Calculated properties

At the r²SCAN+rVV10 level, a single Zn adatom at an A step (with a square microfacet) of Ru(0001) (remark: this method missed its lab check on metal adatoms; the slab's magnetism may be an artefact) shows an Ead at the lower side of the step edge (isolated-atom reference, negative = stable) of -2.876 eV.
At the GGA-PBEsol level, a single Zn adatom at a B step (with a triangular microfacet) of Au(111) (remark: the same calculation in r2SCAN+rVV10 missed its lab check on metal adatoms) shows an Ead at the lower side of the step edge (isolated-atom reference, negative = stable) of -2.029 eV.
At the r²SCAN+rVV10 level, an isolated Fe adatom at the B-type step (triangular microfacet) on Ti(0001) (remark: this method missed its lab check on metal adatoms; the adatom is metastable, as it's lower once it enters or rearranges the surface; functionals disagree on its spin) shows an Ead at the lower side of the step edge (isolated-atom reference, negative = stable) of -4.574 eV.
At the r²SCAN+rVV10 level, a single W adatom at a densely packed step edge of Al(100) (remark: this method missed its lab check on metal adatoms; the adatom is metastable, as it's lower once it enters or rearranges the surface) shows an Ead at the lower side of the step edge (isolated-atom reference, negative = stable) of -5.176 eV.
According to GGA-PBEsol, an isolated Ni adatom at the B-type step (triangular microfacet) on Ir(111) (remark: the same calculation in r2SCAN+rVV10 missed its lab check on metal adatoms) has an Ead at the lower side of the step edge (isolated-atom reference, negative = stable) of -5.404 eV.
According to GGA-PBEsol, a single Hf adatom at a densely packed step edge of Ag(100) (remark: the same calculation in r2SCAN+rVV10 missed its lab check on metal adatoms; the adatom is metastable, as it's lower once it enters or rearranges the surface) has an Ead at the lower side of the step edge (isolated-atom reference, negative = stable) of -4.917 eV.